Relaxed structures from a DFT study of these cases:
- bis(diethylamino)silane adsorbed on a full inhibitor layer of butanethiol (bound by BuSH → C4H9S* + ½ H2; 5.7 per nm²) on bare Ru(0001)
- the reaction SiH2(NEt2)2 → C8H21N2Si* + H* (by C-H scission; SiH2(NEt2)2 = bis(diethylamino)silane) at a full inhibitor layer of butanethiol (bound by BuSH → C4H9S* + ½ H2; 5.7 per nm²) on bare Ru(0001)
- the reaction SiH2(NEt2)2 → SiH(NEt2)2* + H* (SiH2(NEt2)2 = bis(diethylamino)silane) at a full inhibitor layer of butanethiol (bound by BuSH → C4H9S* + ½ H2; 5.7 per nm²) on bare Ru(0001)
- the reaction [C4H9S]* + SiH2(NEt2)2 → NEt2* + [C4H9S]SiH2(NEt2) (SiH2(NEt2)2 = bis(diethylamino)silane) at a full inhibitor layer of butanethiol (bound by BuSH → C4H9S* + ½ H2; 5.7 per nm²) on bare Ru(0001)
- bis(diethylamino)silane adsorbed on a full inhibitor layer of butanethiol (bound by BuSH → C4H9S* + ½ H2; 5.7 per nm²), less one molecule per cell, on bare Ru(0001)
- the reaction SiH2(NEt2)2 → SiH(NEt2)2* + H* (SiH2(NEt2)2 = bis(diethylamino)silane) at a full inhibitor layer of butanethiol (bound by BuSH → C4H9S* + ½ H2; 5.7 per nm²), less one molecule per cell, on bare Ru(0001)
- the reaction SiH2(NEt2)2 → C8H21N2Si* + H* (by C-H scission; SiH2(NEt2)2 = bis(diethylamino)silane) at a full inhibitor layer of butanethiol (bound by BuSH → C4H9S* + ½ H2; 5.7 per nm²), less one molecule per cell, on bare Ru(0001)
- the reaction [C4H9S]* + SiH2(NEt2)2 → NEt2* + [C4H9S]SiH2(NEt2) (SiH2(NEt2)2 = bis(diethylamino)silane) at a full inhibitor layer of butanethiol (bound by BuSH → C4H9S* + ½ H2; 5.7 per nm²), less one molecule per cell, on bare Ru(0001)

They can include metastable forms and reference structures, such as a clean host or a free molecule. Learned potentials proposed many of the starting structures, and made any amorphous part.

A slab (C40H94N2Ru100S8Si), relaxed in r2SCAN+rVV10 with the first 50 atoms held:
245
Lattice="13.485 0 0 -6.7425 11.6784 0 0 0 32.5" pbc="T T F"
Ru 0 1.557 6
Ru 2.697 1.557 6
Ru 5.394 1.557 6
Ru 8.091 1.557 6
Ru 10.788 1.557 6
Ru -1.349 3.893 6
Ru 1.348 3.893 6
Ru 4.045 3.893 6
Ru 6.742 3.893 6
Ru 9.439 3.893 6
Ru -2.697 6.229 6
Ru 0 6.229 6
Ru 2.697 6.229 6
Ru 5.394 6.229 6
Ru 8.091 6.229 6
Ru -4.046 8.564 6
Ru -1.349 8.564 6
Ru 1.348 8.564 6
Ru 4.045 8.564 6
Ru 6.742 8.564 6
Ru -5.394 10.9 6
Ru -2.697 10.9 6
Ru 0 10.9 6
Ru 2.697 10.9 6
Ru 5.394 10.9 6
Ru 1.348 0.779 8.126
Ru 4.045 0.779 8.126
Ru 6.742 0.779 8.126
Ru 9.439 0.779 8.126
Ru 12.136 0.779 8.126
Ru 0 3.114 8.126
Ru 2.697 3.114 8.126
Ru 5.394 3.114 8.126
Ru 8.091 3.114 8.126
Ru 10.788 3.114 8.126
Ru -1.349 5.45 8.126
Ru 1.348 5.45 8.126
Ru 4.045 5.45 8.126
Ru 6.742 5.45 8.126
Ru 9.439 5.45 8.126
Ru -2.697 7.786 8.126
Ru 0 7.786 8.126
Ru 2.697 7.786 8.126
Ru 5.394 7.786 8.126
Ru 8.091 7.786 8.126
Ru -4.046 10.121 8.126
Ru -1.349 10.121 8.126
Ru 1.348 10.121 8.126
Ru 4.045 10.121 8.126
Ru 6.742 10.121 8.126
Ru 5.388 1.558 10.237
Ru 8.093 1.554 10.243
Ru 10.789 1.558 10.233
Ru -1.358 3.89 10.244
Ru 6.738 3.899 10.248
Ru -2.707 6.243 10.231
Ru -0.005 6.223 10.231
Ru -4.047 8.569 10.237
Ru 4.051 8.563 10.233
Ru -2.701 10.906 10.236
Ru 0.003 10.905 10.248
Ru 2.704 10.905 10.236
Ru 0.007 1.546 10.256
Ru 2.685 1.561 10.255
Ru 1.358 3.884 10.254
Ru 4.042 3.89 10.257
Ru 9.445 3.896 10.254
Ru 2.696 6.229 10.264
Ru 5.399 6.235 10.25
Ru 8.093 6.231 10.252
Ru -1.357 8.558 10.257
Ru 1.354 8.556 10.252
Ru 6.744 8.564 10.26
Ru -5.389 10.907 10.25
Ru 5.395 10.9 10.262
Ru 1.35 0.776 12.3
Ru 4.028 0.768 12.315
Ru 6.785 0.78 12.314
Ru 9.456 0.768 12.305
Ru 0.007 3.119 12.317
Ru 5.409 3.104 12.318
Ru 10.788 3.099 12.324
Ru 8.088 3.158 12.311
Ru -1.352 5.448 12.291
Ru 4.042 5.42 12.326
Ru 9.426 5.425 12.321
Ru 1.325 5.471 12.308
Ru 6.743 5.466 12.281
Ru -2.699 7.766 12.33
Ru 0.001 7.801 12.32
Ru 2.699 7.768 12.326
Ru 5.431 7.766 12.339
Ru 8.069 7.791 12.337
Ru -4.041 10.137 12.308
Ru -1.341 10.116 12.307
Ru 1.346 10.133 12.317
Ru 4.048 10.121 12.317
Ru 6.761 10.16 12.286
Ru 12.184 0.745 12.35
Ru 2.695 3.136 12.362
S 5.381 1.498 14.028
S 4.062 8.56 14.006
S 10.751 1.531 14.077
S -0.184 4.621 14.074
S -4.097 8.633 14.074
S 0.013 9.323 14.051
S 3.554 4.279 14.311
S 8.654 4.366 14.275
H 7.051 6.172 14.778
H -4.289 11.398 14.884
H -5.886 10.738 15.064
H 6.494 4.583 15.344
C 7.362 5.244 15.277
H 2.289 6.143 15.254
H 8.763 1.497 15.378
H -2.03 4.02 15.412
H 5.1 10.673 15.544
C 9.779 1.177 15.625
C 2.571 5.15 15.615
C -4.921 10.829 15.58
H 9.791 0.087 15.701
C 4.72 1.374 15.744
H 3.739 1.849 15.682
C -1.069 4.461 15.677
H -1.838 6.453 15.729
C -4.315 9.452 15.749
H 1.58 1.835 15.759
H 1.662 4.567 15.771
C 4.076 8.818 15.828
H 4.58 0.303 15.918
C 0.064 9.072 15.875
H 0.814 8.296 16.046
H 0 1.179 16.124
H -0.918 8.667 16.136
H 3.069 9.173 16.07
H 6.126 9.375 16.122
H -3.309 9.494 16.18
C 5.134 9.826 16.24
H -0.257 11.157 16.161
H -0.498 3.748 16.283
H 4.222 7.833 16.277
C -1.236 5.796 16.37
H -4.933 8.777 16.351
H 1.393 10.663 16.421
C 1.008 1.309 16.532
H 8.84 6.2 16.496
H -0.258 6.275 16.491
H 5.694 3.09 16.565
C 7.977 5.536 16.635
C 0.355 10.369 16.604
H 10.356 2.932 16.706
H 4.338 5.719 16.691
H 6.593 1.597 16.778
C 5.586 2.026 16.798
C 10.298 1.854 16.876
C 3.394 5.199 16.886
C -5.106 11.635 16.859
H 11.312 1.511 17.11
H 8.373 4.6 17.053
H 3.666 4.178 17.178
H 6.58 7.072 17.204
H 2.603 0.097 17.359
H 0.942 1.952 17.414
H -2.86 5.128 17.612
C 6.999 6.15 17.626
H -5.737 11.089 17.571
C -1.894 5.628 17.737
C 4.935 10.315 17.674
H 8.387 2.031 17.818
H 6.156 5.466 17.758
H 2.481 6.925 17.783
H 3.91 10.689 17.776
H -2.733 7.624 17.898
H 5.586 11.175 17.853
C 2.661 5.874 18.04
C 9.365 1.604 18.059
C 0.093 10.29 18.108
H 9.204 0.528 18.188
C 4.975 1.864 18.188
H 3.955 2.267 18.179
H 1.671 5.416 18.161
H -1.28 4.956 18.347
H -0.952 9.998 18.275
H 4.869 0.797 18.414
C -2.091 6.946 18.47
H 0.909 8.306 18.477
H 0.202 11.293 18.533
H -1.136 7.453 18.631
H 4.585 8.362 18.566
H 6.248 8.934 18.698
C 5.201 9.25 18.727
H 2.067 9.613 18.705
C 1.019 9.329 18.843
H 8.453 7.165 18.873
H 5.936 3.608 19.047
C 7.647 6.434 18.973
H -0.125 1.118 19.246
H 10.038 3.284 19.248
H 4.433 6.215 19.247
C 5.794 2.548 19.274
H 6.783 2.095 19.365
C 9.884 2.207 19.355
H 8.082 5.521 19.392
C 3.433 5.785 19.35
H -2.557 6.795 19.447
H -4.857 9.765 19.398
H 10.843 1.764 19.638
H -0.633 3.293 19.668
H 3.559 4.742 19.656
H 6.929 6.825 19.698
H 4.995 9.62 19.733
H -3.245 10.349 19.813
H 0.815 9.319 19.915
H 9.189 2.048 20.184
H 5.307 2.48 20.249
H 2.924 6.312 20.159
C -4.13 9.844 20.208
H 2.475 2.058 20.322
H 0.161 5.513 20.432
H 3.62 0.757 20.547
H -3.832 8.835 20.504
Si 0.064 0.815 20.691
C -0.633 3.523 20.737
H 1.394 4.281 20.746
C 2.751 1.244 21.005
H -1.641 3.897 20.962
C 0.391 4.617 21.015
N 1.646 0.297 21.09
H 5.944 11.349 21.103
C -4.728 10.602 21.392
N -0.379 2.283 21.453
H -5.621 10.076 21.739
H 0.404 4.904 22.068
H -4.017 10.591 22.229
H 3.985 2.513 22.268
C 3.133 1.834 22.358
H 10.896 1.347 22.813
H 2.293 2.391 22.774
H 10.823 3.111 22.807
C -0.646 2.295 22.885
H 3.404 1.046 23.064
C 11.351 2.251 23.222
H -0.145 1.429 23.332
H -0.185 3.176 23.348
H 11.199 2.257 24.303

A slab (C40H94N2Ru100S8Si), relaxed in r2SCAN+rVV10 with the first 50 atoms held:
245
Lattice="13.485 0 0 -6.7425 11.6784 0 0 0 32.5" pbc="T T F"
Ru 0 1.557 6
Ru 2.697 1.557 6
Ru 5.394 1.557 6
Ru 8.091 1.557 6
Ru 10.788 1.557 6
Ru -1.349 3.893 6
Ru 1.348 3.893 6
Ru 4.045 3.893 6
Ru 6.742 3.893 6
Ru 9.439 3.893 6
Ru -2.697 6.229 6
Ru 0 6.229 6
Ru 2.697 6.229 6
Ru 5.394 6.229 6
Ru 8.091 6.229 6
Ru -4.046 8.564 6
Ru -1.349 8.564 6
Ru 1.348 8.564 6
Ru 4.045 8.564 6
Ru 6.742 8.564 6
Ru -5.394 10.9 6
Ru -2.697 10.9 6
Ru 0 10.9 6
Ru 2.697 10.9 6
Ru 5.394 10.9 6
Ru 1.348 0.779 8.126
Ru 4.045 0.779 8.126
Ru 6.742 0.779 8.126
Ru 9.439 0.779 8.126
Ru 12.136 0.779 8.126
Ru 0 3.114 8.126
Ru 2.697 3.114 8.126
Ru 5.394 3.114 8.126
Ru 8.091 3.114 8.126
Ru 10.788 3.114 8.126
Ru -1.349 5.45 8.126
Ru 1.348 5.45 8.126
Ru 4.045 5.45 8.126
Ru 6.742 5.45 8.126
Ru 9.439 5.45 8.126
Ru -2.697 7.786 8.126
Ru 0 7.786 8.126
Ru 2.697 7.786 8.126
Ru 5.394 7.786 8.126
Ru 8.091 7.786 8.126
Ru -4.046 10.121 8.126
Ru -1.349 10.121 8.126
Ru 1.348 10.121 8.126
Ru 4.045 10.121 8.126
Ru 6.742 10.121 8.126
Ru 5.388 1.558 10.237
Ru 8.093 1.553 10.247
Ru 10.788 1.558 10.234
Ru -1.359 3.89 10.242
Ru 6.738 3.899 10.249
Ru -2.707 6.242 10.229
Ru -0.005 6.225 10.232
Ru 5.399 6.234 10.25
Ru -4.047 8.569 10.236
Ru 4.052 8.563 10.233
Ru -5.389 10.907 10.249
Ru -2.7 10.906 10.235
Ru 0.004 10.906 10.249
Ru 2.704 10.905 10.237
Ru 0.005 1.545 10.257
Ru 2.685 1.561 10.257
Ru 1.358 3.884 10.253
Ru 4.042 3.89 10.258
Ru 9.445 3.895 10.256
Ru 2.698 6.229 10.265
Ru 8.093 6.231 10.254
Ru -1.356 8.558 10.256
Ru 1.355 8.557 10.252
Ru 6.744 8.565 10.258
Ru 5.394 10.901 10.265
Ru 1.349 0.776 12.299
Ru 4.028 0.768 12.315
Ru 6.782 0.778 12.318
Ru 9.453 0.766 12.312
Ru 0.007 3.117 12.314
Ru 5.408 3.101 12.319
Ru 10.787 3.102 12.325
Ru 8.084 3.16 12.314
Ru -1.355 5.449 12.287
Ru 4.041 5.418 12.327
Ru 9.427 5.427 12.32
Ru 1.322 5.47 12.307
Ru 6.743 5.466 12.281
Ru -2.696 7.765 12.327
Ru 0.002 7.8 12.322
Ru 2.698 7.766 12.326
Ru 5.432 7.765 12.337
Ru 8.071 7.793 12.336
Ru -4.039 10.127 12.301
Ru -1.343 10.118 12.307
Ru 1.343 10.133 12.317
Ru 4.048 10.118 12.321
Ru 6.762 10.159 12.286
Ru 12.18 0.747 12.352
Ru 2.697 3.138 12.364
S 5.376 1.498 14.034
S 4.071 8.546 14.007
S 10.74 1.541 14.074
S -0.174 4.633 14.058
S -4.074 8.619 14.077
S 0.015 9.33 14.051
S 3.56 4.28 14.321
S 8.624 4.397 14.277
H 7.107 6.272 14.769
H -4.24 11.412 14.786
H -5.819 10.709 14.954
H 2.303 6.159 15.23
H 6.457 4.716 15.327
C 7.36 5.33 15.271
H 8.803 1.431 15.449
H -1.991 4.077 15.44
H 5.129 10.659 15.44
H 1.483 1.845 15.485
C -4.874 10.856 15.493
C 2.558 5.162 15.6
C 9.852 1.23 15.683
H 3.755 1.822 15.722
C -1.029 4.529 15.679
H 1.636 4.594 15.725
H -1.806 6.52 15.695
C -4.235 9.507 15.726
H 9.975 0.158 15.847
H -0.066 1.088 15.777
C 4.764 1.406 15.776
C 4.174 8.791 15.831
C 0.129 9.151 15.88
H 4.694 0.337 16.001
H 0.851 8.348 16.052
H 3.168 9.099 16.131
H 6.21 9.431 16.06
H -3.212 9.585 16.11
H -0.045 11.27 16.077
C 0.894 1.323 16.249
H -0.857 8.802 16.2
C 5.205 9.851 16.177
H -0.448 3.837 16.297
C -1.19 5.88 16.34
H 4.391 7.812 16.266
H 1.568 10.669 16.336
H -0.212 6.366 16.43
H -4.818 8.854 16.385
H 5.631 3.219 16.489
H 8.903 6.156 16.504
C 0.515 10.458 16.546
H 10.184 3.117 16.616
C 7.97 5.593 16.637
C 1.602 0.053 16.708
H 6.657 1.813 16.722
C 5.618 2.161 16.771
H 4.299 5.672 16.752
C 10.338 2.061 16.852
C 3.321 5.205 16.909
H 11.414 1.918 17.007
H 0.715 2.017 17.071
H 8.248 4.635 17.097
H 6.769 7.311 17.119
H 2.543 0.306 17.212
H 3.519 4.181 17.248
H -5.748 11.193 17.446
H -2.786 5.227 17.621
C 7.042 6.352 17.576
C 5.015 10.412 17.585
C -1.822 5.734 17.722
H 6.108 5.792 17.686
H 2.438 7.003 17.679
H 3.962 10.684 17.708
H 5.578 11.346 17.678
H -2.671 7.727 17.847
H 8.507 1.816 17.942
C 2.554 5.959 17.99
C 9.581 1.737 18.138
H 1.538 5.547 18.062
C 0.27 10.459 18.055
C 5.088 2.023 18.199
H 4.025 2.294 18.222
H -0.79 10.251 18.246
H -1.196 5.076 18.338
H 9.762 0.697 18.428
C -2.018 7.068 18.428
H 0.459 11.468 18.436
H 5.131 0.972 18.508
H 0.943 8.438 18.508
H -1.066 7.586 18.567
H 4.878 8.514 18.642
H 6.493 9.222 18.624
C 5.428 9.458 18.696
H 2.198 9.663 18.662
C 1.134 9.465 18.823
H 5.791 3.947 18.902
C 7.665 6.578 18.947
H 8.565 7.194 18.87
H -3.506 10.695 18.907
H -0.007 0.971 19.141
H 1.498 2.926 19.052
H 9.68 3.698 19.061
H 6.922 2.629 19.195
C 5.861 2.893 19.181
C 9.964 2.666 19.284
H 4.255 6.279 19.301
H 7.954 5.626 19.401
C 3.232 5.894 19.351
H -2.471 6.936 19.414
H 11.045 2.655 19.456
H 6.974 7.077 19.631
H 3.29 4.86 19.705
H 5.247 9.892 19.683
Si 0.85 1.901 19.915
H 0.943 9.521 19.897
H -3.74 9.312 19.989
C -3.6 10.395 19.952
H 0.571 4.65 20.097
H 2.692 6.476 20.101
H -5.699 10.817 20.087
H 9.472 2.379 20.216
H 5.48 2.793 20.199
H -2.657 10.619 20.456
N 2.046 0.874 20.594
C -4.782 11.1 20.611
H 11.646 0.739 20.854
N -0.08 2.884 20.981
C 0.05 4.335 21.005
H -0.955 4.782 20.96
H 3.184 2.526 21.12
H 4.057 1.014 21.19
C 3.087 1.474 21.416
H -4.892 10.728 21.641
C 12.142 0.901 21.812
H 13.023 0.255 21.855
C -0.975 2.362 22.006
H 11.591 2.967 21.999
C 0.794 4.884 22.218
H 0.854 5.973 22.165
H 1.812 4.489 22.256
H 11.463 0.585 22.605
C 2.813 1.4 22.915
H -0.537 2.485 23.008
H 1.869 1.895 23.151
H 0.294 4.626 23.153
H 2.751 0.366 23.259
H 3.61 1.889 23.48

A slab (C32H72Ru100S8), relaxed in r2SCAN+rVV10 with the first 50 atoms held:
212
Lattice="13.485 0 0 -6.7425 11.6784 0 0 0 27.5" pbc="T T F"
Ru 0 1.557 6
Ru 2.697 1.557 6
Ru 5.394 1.557 6
Ru 8.091 1.557 6
Ru 10.788 1.557 6
Ru -1.349 3.893 6
Ru 1.348 3.893 6
Ru 4.045 3.893 6
Ru 6.742 3.893 6
Ru 9.439 3.893 6
Ru -2.697 6.229 6
Ru 0 6.229 6
Ru 2.697 6.229 6
Ru 5.394 6.229 6
Ru 8.091 6.229 6
Ru -4.046 8.564 6
Ru -1.349 8.564 6
Ru 1.348 8.564 6
Ru 4.045 8.564 6
Ru 6.742 8.564 6
Ru -5.394 10.9 6
Ru -2.697 10.9 6
Ru 0 10.9 6
Ru 2.697 10.9 6
Ru 5.394 10.9 6
Ru 1.348 0.779 8.126
Ru 4.045 0.779 8.126
Ru 6.742 0.779 8.126
Ru 9.439 0.779 8.126
Ru 12.136 0.779 8.126
Ru 0 3.114 8.126
Ru 2.697 3.114 8.126
Ru 5.394 3.114 8.126
Ru 8.091 3.114 8.126
Ru 10.788 3.114 8.126
Ru -1.349 5.45 8.126
Ru 1.348 5.45 8.126
Ru 4.045 5.45 8.126
Ru 6.742 5.45 8.126
Ru 9.439 5.45 8.126
Ru -2.697 7.786 8.126
Ru 0 7.786 8.126
Ru 2.697 7.786 8.126
Ru 5.394 7.786 8.126
Ru 8.091 7.786 8.126
Ru -4.046 10.121 8.126
Ru -1.349 10.121 8.126
Ru 1.348 10.121 8.126
Ru 4.045 10.121 8.126
Ru 6.742 10.121 8.126
Ru 2.68 1.563 10.242
Ru 5.405 1.561 10.25
Ru 8.102 1.563 10.238
Ru 10.801 1.561 10.237
Ru 6.746 3.888 10.248
Ru -0.002 6.221 10.236
Ru 5.392 6.244 10.231
Ru 8.087 6.229 10.234
Ru -4.043 8.572 10.232
Ru -1.348 8.554 10.245
Ru 4.054 8.573 10.23
Ru 6.736 8.568 10.244
Ru 0.008 10.911 10.249
Ru 2.707 10.885 10.236
Ru 5.398 10.909 10.245
Ru 0.008 1.554 10.251
Ru -1.346 3.894 10.267
Ru 1.353 3.881 10.256
Ru 4.046 3.886 10.258
Ru 9.434 3.881 10.277
Ru -2.692 6.232 10.257
Ru 2.695 6.227 10.254
Ru 1.351 8.551 10.253
Ru -5.388 10.908 10.266
Ru -2.707 10.903 10.255
Ru 1.338 0.796 12.302
Ru 4.026 0.776 12.308
Ru 6.743 0.776 12.313
Ru 9.461 0.77 12.277
Ru 12.179 0.758 12.296
Ru 5.4 3.102 12.323
Ru 10.833 3.094 12.32
Ru -1.331 5.446 12.336
Ru 4.05 5.429 12.302
Ru 1.36 5.482 12.283
Ru 6.77 5.461 12.283
Ru 9.456 5.468 12.307
Ru -2.691 7.767 12.322
Ru 0.004 7.816 12.318
Ru 2.699 7.77 12.322
Ru 5.433 7.772 12.327
Ru 8.094 7.804 12.297
Ru -1.334 10.105 12.3
Ru 1.357 10.111 12.309
Ru -4.058 10.171 12.345
Ru 4.068 10.162 12.322
Ru 6.748 10.171 12.287
Ru -0.021 3.118 12.359
Ru 2.681 3.144 12.353
Ru 8.132 3.114 12.569
S -4.061 8.515 14.041
S 4.026 8.606 14.008
S 5.372 1.375 14.064
S -0.019 9.326 14.111
S 9.466 1.993 14.175
S -0.396 4.477 14.236
S 7.888 4.835 14.162
S 3.528 4.32 14.276
H 8.145 0.377 15.343
H 1.627 5.424 15.344
H 10.97 4.306 15.402
H 3.119 6.385 15.379
C 2.701 5.389 15.539
H -2.073 11.274 15.465
C 8.513 1.363 15.637
H 6.18 3.898 15.562
C -1.502 3.979 15.644
H 0.547 7.566 15.644
H -1.187 7.924 15.642
C 5.081 0.58 15.704
H 7.658 2.034 15.749
H -1.488 2.887 15.678
C 6.847 4.753 15.704
H 6.236 5.66 15.665
C -4.406 7.874 15.745
C -0.19 8.372 15.697
H 3.454 10.134 15.736
H -3.855 6.93 15.782
H 8.009 7.655 15.767
C 3.707 9.072 15.773
H 3.184 1.502 16.1
H 2.822 8.507 16.077
H 6.064 0.458 16.164
H 5.788 9.261 16.252
C 4.159 1.392 16.587
H 4.561 2.404 16.706
H 5.081 7.716 16.712
C 4.89 8.796 16.676
H -2.966 9.144 16.719
H 10.183 0.61 16.764
H -0.957 5.689 16.825
H -4.622 9.719 16.817
C 9.362 1.325 16.891
C -0.989 4.597 16.932
C 3.002 4.876 16.936
C -4.003 8.816 16.86
C -0.003 9.25 16.918
H 1.009 9.671 16.908
H -0.69 10.1 16.871
H 9.833 2.301 17.046
H 8.283 3.77 16.968
C 7.669 4.675 16.973
H 8.367 5.516 17.013
H 2.539 3.893 17.076
H 0.045 4.273 17.103
H 4.082 4.729 17.051
H 2.933 6.834 17.815
H -3.144 11.402 17.82
H 1.42 5.954 17.893
C 4.006 0.73 17.954
H 10.605 4.523 17.96
C 2.502 5.843 18.003
H 4.497 10.417 18.021
H 1.325 11.658 17.965
C 8.528 0.961 18.117
C -1.84 4.228 18.144
C 4.64 9.333 18.083
H 7.697 1.674 18.204
H 6.099 3.846 18.198
C 6.794 4.694 18.224
H 6.171 5.596 18.209
C -4.153 8.133 18.219
H -1.27 8.141 18.249
C -0.235 8.499 18.225
H 11.639 3.139 18.258
H -3.48 7.267 18.256
H 0.395 7.608 18.254
H 8.318 7.727 18.302
H 5 0.6 18.402
H 2.127 1.678 18.476
H 3.699 8.924 18.47
H 6.717 9.433 18.673
C 3.123 1.528 18.902
C 5.777 9.018 19.043
H 3.552 2.514 19.092
H 5.91 7.938 19.151
H 10.146 0.227 19.365
C 9.337 0.96 19.408
C -1.339 4.876 19.428
C 2.828 5.405 19.424
H -1.362 5.966 19.353
C -3.873 9.058 19.395
H -2.853 9.448 19.358
C 0.048 9.361 19.448
H -4.55 9.916 19.39
H -0.55 10.277 19.434
H 8.227 3.747 19.548
C 7.616 4.653 19.506
H 1.1 9.658 19.479
H 9.791 1.938 19.586
H -0.306 4.584 19.636
H 3.906 5.276 19.558
H 8.294 5.509 19.562
H 2.351 4.451 19.659
H 3.005 1.023 19.863
H 5.596 9.433 20.036
H 2.484 6.138 20.157
H 8.713 0.718 20.271
H -1.948 4.587 20.288
H -3.999 8.54 20.348
H 6.98 4.668 20.393
H -0.176 8.829 20.375
